| Formula | System | Functional | Remark | Result |
|---|---|---|---|---|
| bare TiN(100) | ordered monolayer of the carboxylic acid C5H10O2 (R-COOH → RCOO* + ½ H2, R = butyl), 3.2 molecules per nm², 2 per cell | r²SCAN+rVV10 on rev-vdW-DF2 geometries | this kind of calculation missed its lab check; such changes were mostly too negative | change in work function on coating 0.31 eV |
| amorphous InGaZnO4 (cooled at 270 K/ps) | Ga atom (bonded to 4 O; 2.83 Å from the defect) at an O vacancy holding one H (charge +1; as H on metal; the missing O was bonded to 2 In and 2 Zn; nearest metals Zn at 1.8 Å, Zn at 1.8 Å, In at 2.6 Å, In at 2.7 Å and Ga at 2.8 Å) | DFT-r2SCAN | such values missed their lab check; a learned potential made the glass | quadrupole coupling C_Q of ⁷¹Ga -17.1 MHz; field-gradient asymmetry η 0.36 |
| NH2/NH-terminated amorphous Si3N4 (4.3 NH2/nm², 4.3 NH/nm²) | reaction N-H* + RuCp2 → N-Ru(C5H5)* + CpH (RuCp2 = bis(cyclopentadienyl)ruthenium), 1.16 nm² cell, gas at 10 Pa | transition-state theory on r²SCAN+rVV10 | not checked against measurements; its edge-sharing tetrahedra may be unusually reactive; one patch of a glass that a learned potential made; the slab has a lower form | Arrhenius activation energy of desorption of the gaseous product (250 °C) 0.85 eV; log10 of the prefactor of desorption of the gaseous product in s⁻¹ (250 °C) 18.4; log10 of the rate constant of desorption of the gaseous product in s⁻¹ (250 °C) 10.2 |
| the gas-phase reaction YH3 + NH3 → YH2(NH2) + H2 | - | PBE0-D3(BJ) | not checked against measurements | reaction enthalpy at 298 K -110.3 kJ/mol; reaction entropy at 298 K and 1 bar -16 J/(mol K) |
| W(CO)(PH3) → W(PH3) + CO (gas phase) | - | ωB97M-V//ωB97X-D3(BJ) | not checked against measurements; a ground state's spin is unsure | bond dissociation energy at 0 K 1.34 eV |
| Ti substituting for Si at the metastable form of the coincidence interface of C54 TiSi2(001) with N-terminated TiN(111) | substituting on the most compressed Si site, one antisite atom per 1.38 nm², matched at 7:19 surface cells, rotated by 4.2°, TiN strained by -3.1% and -3.6%, with a the shortest axis and c the longest | DFT-r2SCAN | not checked against measurements; an idealized interface, with no sites tried inside the TiN; the clean interface may be only metastable | segregation energy from a substitutional site in bulk TiSi2 (negative if bound) -2.37 eV |
| the reaction SiCl2I2* → SiCl2I* + I* on Si-terminated tetragonal WSi2(112) | - | optB88-vdW//rev-vdW-DF2 | the same calculation in rev-vdW-DF2 missed its lab check | energy of the transition state relative to the gas-phase reactant -1.70 eV |
| (-111)-oriented monoclinic HfO2 after surface hydroxylation (2.3 × 10¹⁴ terminal and 2.3 × 10¹⁴ bridging OH groups/cm²) | Cl atom (bonded to Mo) of intact adsorbed MoO2Cl2, coverage 0.76 per nm² | r²SCAN+rVV10 | - | bond length Cl-Mo 2.30 Å; height above the adsorbate-free surface's top heavy atom 2.8 Å |